{"formula": "bare hexagonal La2O3(0001)", "case": "surface O atom (bonded to 4 La; 1.0 Å below the adsorbate-free surface's top heavy atom) beside reacted SiH2Cl2 (split into ClH2Si (on La and O) and Cl (on La)), coverage 0.83 per nm²", "xc": "r²SCAN ΔSCF on r²SCAN+rVV10 geometries", "remark": "its lab check passed, but had no case like this; the substrate's O line converged slowly; other products may be lower", "initial-state term of ΔEB(O 1s) relative to the substrate line [eV]": -0.31}